Calculated properties

When an In atom (with a share of the trapped electrons; neighbours O at 2.15, 2.21, 2.30 and 2.33 Å; nearest metal Zn at 2.58 Å; 1.74 Å from the defect) at an O vacancy (charge 0; the missing O was bonded to 2 In and 2 Zn; nearest metals In at 1.7 Å, Zn at 1.8 Å, In at 2.4 Å, Ga at 3.0 Å and Zn at 3.5 Å) in InGaZnO$_{4}$ in the amorphous state is calculated with r2SCAN ΔSCF (remark: not checked against measurements; a learned potential made the glass; includes a lasting rearrangement of the glass), the core-level In 3d binding-energy shift (relative to its element's mean in the defect-free film) is -0.70 eV.